Calculated properties

Formula & Case & Theory & Remark & k$_{B}$ T² d ln k$_{des}$/dT for the gaseous product at 250 °C [eV] & log10 of the frequency factor for desorption of the gaseous product in s⁻¹ at 250 °C & log10 of the desorption rate constant of the gaseous product in s⁻¹ at 250 °C \\
\hline
amorphous SiO2 with 4.1 OH per nm² & reaction C6H6O3P* + H* → PhPO3H2 at a full inhibitor layer of phenylphosphonic acid (bound by PhPO3H2 + OH* → PC6H6O3* + H2O; 3.4 per nm²), 1.45 nm² cell & transition-state theory on r2SCAN+rVV10 & this method missed its lab check on layers' densities and losses; one patch of a glass that a learned potential made; the slab has a lower form & 1.37 & 19.2 & 6.0 \\